HSE06 (partly with r²SCAN force constants) + T-matrix and Boltzmann transport gives Co_i in AlN (q = -1, defect density 1×10²⁰ cm⁻³, without phonon-carrier scattering, orientational average) (remark: the same calculation in r2SCAN missed its lab check on dopants that give free carriers; the defect's scattering is probably a little low; from a small supercell, whose images affect the defect strongly) a lattice thermal conductivity κ_L at 200 K of 201 W/m·K, a lattice thermal conductivity κ_L at 400 K of 108 W/m·K and a lattice thermal conductivity κ_L at 600 K of 77.9 W/m·K.
HSE06 (partly with r²SCAN force constants) + T-matrix and Boltzmann transport gives Cu_C in 3C-SiC (F-43m) (neutral defect with 3 unpaired electrons, concentration 1 × 10²⁰ cm⁻³) (remark: the same calculation in r2SCAN missed its lab check; leaves out scattering by the defect's spin or reorientation; may not be converged in the phonon mesh; from a small supercell, whose images affect the defect strongly) a lattice thermal conductivity κ_L at 200 K of 289 W/m·K, a lattice thermal conductivity κ_L at 400 K of 172 W/m·K and a lattice thermal conductivity κ_L at 600 K of 126 W/m·K.
PBEsol (partly with r²SCAN force constants) + T-matrix and Boltzmann transport predicts that Zn_Si in β-Si3N4 (1×10^20 uncharged defects per cm³, each with 2 unpaired electrons, mean over directions) (remark: the same calculation in r2SCAN missed its lab check; leaves out scattering by the defect's spin or reorientation; may not be converged in the phonon mesh; this method makes the pure crystal's conductivity far too high; the force constants are rough; sensitive to a small gap between the defect's levels) has a lattice thermal conductivity κ_L at 200 K of 71.0 W/m·K, a lattice thermal conductivity κ_L at 400 K of 44.1 W/m·K and a lattice thermal conductivity κ_L at 600 K of 33.2 W/m·K.
r²SCAN + T-matrix and Boltzmann transport gives Ni_i in cubic In2O3 (defect charge +2, spin moment 2 μ_B, concentration 1·10²⁰ cm⁻³, neglecting scattering by free electrons and holes) (remark: this method missed its lab check on dopants that give free carriers; the defect's scattering is probably a little low; leaves out scattering by the defect's spin or reorientation) a lattice thermal conductivity κ_L at 200 K of 18.1 W/m·K, a lattice thermal conductivity κ_L at 400 K of 8.59 W/m·K and a lattice thermal conductivity κ_L at 600 K of 5.88 W/m·K.
r²SCAN + T-matrix and Boltzmann transport predicts that H_P in zinc-blende BP (F-43m) (defect charge +2, H in a relaxed off-site position, scattering by free carriers excluded, 1e20 defects per cm³) (remark: this method missed its lab check on dopants that give free carriers) has a lattice thermal conductivity κ_L at 200 K of 210 W/m·K, a lattice thermal conductivity κ_L at 400 K of 108 W/m·K and a lattice thermal conductivity κ_L at 600 K of 81.5 W/m·K.
PBEsol (partly with r²SCAN force constants) + T-matrix and Boltzmann transport gives B on N's site in wurtzite GaN (P63mc) (charge -1, 1 unpaired electron, no free-carrier scattering, 1e20 defects/cm³, averaged over directions) (remark: the same calculation in r2SCAN missed its lab check on dopants that give free carriers; the defect's scattering is probably a little low; leaves out scattering by the defect's spin or reorientation; the change in the bonds probably reaches beyond the atoms calculated; from a small supercell, whose images affect the defect strongly) a lattice thermal conductivity κ_L at 200 K of 130 W/m·K, a lattice thermal conductivity κ_L at 400 K of 79.8 W/m·K and a lattice thermal conductivity κ_L at 600 K of 59.1 W/m·K.
PBEsol (partly with r²SCAN force constants) + T-matrix and Boltzmann transport gives Ni_Hf in m-HfO2 (defect conc. 1E20/cm3, q = -2, 2 unpaired e⁻, directional avg., excl. free-carrier scattering) (remark: the same calculation in r2SCAN missed its lab check on dopants that give free carriers; the defect's scattering is probably a little low; leaves out scattering by the defect's spin or reorientation; the host's anharmonic force constants fit less well than usual) a lattice thermal conductivity κ_L at 200 K of 15.7 W/m·K, a lattice thermal conductivity κ_L at 400 K of 8.22 W/m·K and a lattice thermal conductivity κ_L at 600 K of 5.76 W/m·K.
PBEsol (partly with r²SCAN force constants) + T-matrix and Boltzmann transport predicts that Au_In in InAs (neutral defect with 2 unpaired electrons, concentration 1 × 10²⁰ cm⁻³) (remark: the same calculation in r2SCAN missed its lab check; leaves out scattering by the defect's spin or reorientation; from a small supercell, whose images affect the defect strongly; the host's gap nearly or wholly closes in this functional) has a lattice thermal conductivity κ_L at 200 K of 12.9 W/m·K, a lattice thermal conductivity κ_L at 400 K of 7.46 W/m·K and a lattice thermal conductivity κ_L at 600 K of 5.21 W/m·K.
HSE06 (partly with r²SCAN force constants) + T-matrix and Boltzmann transport predicts that B_i in GaP (+1 charge state, 1 × 10²⁰ defects per cm³, excluding phonon scattering by free carriers) (remark: the same calculation in r2SCAN missed its lab check on dopants that give free carriers; the defect's scattering is probably a little low; from a small supercell, whose images affect the defect strongly) has a lattice thermal conductivity κ_L at 200 K of 42.2 W/m·K, a lattice thermal conductivity κ_L at 400 K of 24.5 W/m·K and a lattice thermal conductivity κ_L at 600 K of 17.9 W/m·K.
HSE06 (partly with r²SCAN force constants) + T-matrix and Boltzmann transport predicts that F_i in diamond (C) (-1 charge state, 1 × 10²⁰ defects per cm³, excluding phonon scattering by free carriers) (remark: the same calculation in r2SCAN missed its lab check on dopants that give free carriers; may not be converged in the phonon mesh; from a small supercell, whose images affect the defect strongly; rough, as an atom is too loosely held to be harmonic) has a lattice thermal conductivity κ_L at 200 K of 1700 W/m·K, a lattice thermal conductivity κ_L at 400 K of 767 W/m·K and a lattice thermal conductivity κ_L at 600 K of 574 W/m·K.
r²SCAN + T-matrix and Boltzmann transport predicts that Na_Al in AlSb (-2 charge state, 1 × 10²⁰ defects per cm³, excluding phonon scattering by free carriers) (remark: this method missed its lab check on dopants that give free carriers; the defect's scattering is probably a little low) has a lattice thermal conductivity κ_L at 200 K of 21.9 W/m·K, a lattice thermal conductivity κ_L at 400 K of 14.2 W/m·K and a lattice thermal conductivity κ_L at 600 K of 10.8 W/m·K.
r²SCAN + T-matrix and Boltzmann transport predicts that interstitial As in ZnInGaO4 (R3m) (ordered model, charge +3, no free-carrier scattering, 1e20 defects/cm³, averaged over directions) (remark: this method missed its lab check on dopants that give free carriers; the defect's scattering is probably a little low; the real, disordered material conducts heat much less well; rough, as an atom is too loosely held to be harmonic) has a lattice thermal conductivity κ_L at 200 K of 16.2 W/m·K, a lattice thermal conductivity κ_L at 400 K of 9.63 W/m·K and a lattice thermal conductivity κ_L at 600 K of 6.97 W/m·K.
PBEsol (partly with r²SCAN force constants) + T-matrix and Boltzmann transport predicts that Fe_Zr in monoclinic ZrO2 (defect conc. 1E20/cm3, q = -1, 5 unpaired e⁻, directional avg., excl. free-carrier scattering) (remark: the same calculation in r2SCAN missed its lab check on dopants that give free carriers; the defect's scattering is probably a little low; leaves out scattering by the defect's spin or reorientation; the host's anharmonic force constants fit less well than usual) has a lattice thermal conductivity κ_L at 200 K of 13.8 W/m·K, a lattice thermal conductivity κ_L at 400 K of 7.13 W/m·K and a lattice thermal conductivity κ_L at 600 K of 5.05 W/m·K.
HSE06 (partly with r²SCAN force constants) + T-matrix and Boltzmann transport predicts that Ta on Al's site in α-Al2O3 (R-3c) (neutral, 2 unpaired electrons, 1e20 defects/cm³, averaged over directions) (remark: the same calculation in r2SCAN missed its lab check; leaves out scattering by the defect's spin or reorientation; may not be converged in the phonon mesh; the force constants are rough) has a lattice thermal conductivity κ_L at 200 K of 35.3 W/m·K, a lattice thermal conductivity κ_L at 400 K of 18.4 W/m·K and a lattice thermal conductivity κ_L at 600 K of 13.0 W/m·K.
HSE06 (partly with r²SCAN force constants) + T-matrix and Boltzmann transport gives C on O's site in wurtzite ZnO (P63mc) (charge +3, 1 unpaired electron, C relaxed off the site, like an interstitial beside a vacancy, no free-carrier scattering, 1e20 defects/cm³, averaged over directions) (remark: the same calculation in r2SCAN missed its lab check on dopants that give free carriers; the defect's scattering is probably a little low; leaves out scattering by the defect's spin or reorientation; rough, as an atom is too loosely held to be harmonic) a lattice thermal conductivity κ_L at 200 K of 16.5 W/m·K, a lattice thermal conductivity κ_L at 400 K of 12.0 W/m·K and a lattice thermal conductivity κ_L at 600 K of 9.31 W/m·K.
r²SCAN + T-matrix and Boltzmann transport predicts that Si_i in β-Ga2O3 (q = +4, defect density 1×10²⁰ cm⁻³, without phonon-carrier scattering, orientational average) (remark: this method missed its lab check on dopants that give free carriers; the defect's scattering is probably a little low; rough, as a distortion around the defect is nearly unstable) has a lattice thermal conductivity κ_L at 200 K of 12.4 W/m·K, a lattice thermal conductivity κ_L at 400 K of 7.74 W/m·K and a lattice thermal conductivity κ_L at 600 K of 5.82 W/m·K.